First-principles data

anatase TiO₂/GeO₂ (001) superlattice, 5/1 cation-layer stacking, stress-free | r²SCAN+rVV10 (remark: not checked against measurements) | energy relative to 0.833 anatase TiO2 + 0.167 rutile GeO2 74.8 meV per formula unit